At the transition-state theory on ωB97M-V//r2SCAN+rVV10 level, HfCl4 adsorbed on a full inhibitor layer of (dimethylamino)dimethyl(3,3,3-trifluoropropyl)silane (bound by SiMe2(C2H4CF3)(NMe2) + H* → SiC5H10F3* + C2H7N; 2.1 per nm²) on amorphous SiO2 with 4.1 OH per nm² (1.45 nm² cell, gas at 10 Pa) (remark: not checked against measurements; one patch of a glass that a learned potential made; the slab has a lower form; with estimated vibrations) shows a common logarithm of the fraction of sites occupied by the intact molecule at equilibrium at 250 °C, disregarding reactions of -5.3. At the HSE06-D3(BJ)//r2SCAN+rVV10 level, the reaction Hf(NMe2)4 → Hf(NMe2)3* + NMe2* (Hf(NMe2)4 = tetrakis(dimethylamido)hafnium) at a full inhibitor layer of (dimethylamino)trimethylsilane (bound by SiMe3(NMe2) + H* → SiC3H9* + C2H7N; 3.1 per nm²), less one molecule per cell, on hydroxyl-covered (-111) face of monoclinic-phase HfO2 with 2.3 singly coordinated and 2.3 bridging OH species per nm² (1.31 nm² cell) (remark: not checked against measurements; other bonds change too; the reference layer relaxed to a lower form) shows an energy change of reaction from isolated reactants to adsorbed products of -0.60 eV. At the transition-state theory on r2SCAN+rVV10 level, H2O adsorbed on a full inhibitor layer of butyl(dimethylamino)dimethylsilane (bound by SiMe2(nBu)(NMe2) → SiC8H20N* + ½ H2; 1.9 per nm²) on clean Ru(0001) (1.57 nm² cell, gas at 10 Pa) (remark: this method missed its lab check on layers' densities and losses) shows a common logarithm of the fraction of sites occupied by the intact molecule at equilibrium at 250 °C, disregarding reactions of -7.7. At the optB88-vdW//r2SCAN+rVV10 level, the reaction Zr(NMe2)4 → Zr(NMe2)3* + NMe2* (Zr(NMe2)4 = tetrakis(dimethylamido)zirconium) at a full inhibitor layer of butanethiol (bound by BuSH → C4H9S* + ½ H2; 6.1 per nm²) on clean W(110) (1.48 nm² cell) (remark: not checked against measurements; a surface atom is drawn up, over an unknown barrier; from a constrained structure, not a true saddle) shows an ETS − E(separated reactants) of 7.82 eV, an activation barrier relative to the adsorbed state of 8.50 eV and a transition-state energy difference between the inhibited and uninhibited surfaces (inhibited − uninhibited, each at its best site) of 10.94 eV.